formula, space group, method, remark, formation energy from the elements [eV per atom]
Co3Ni3GeSi5, Pmm2, revTPSS, doubtful: it includes the strain energy of another functional's geometry, -0.49
tetragonal Tl2CdGeSe4, "I-42m, No. 121", r2SCAN meta-GGA, -, -0.54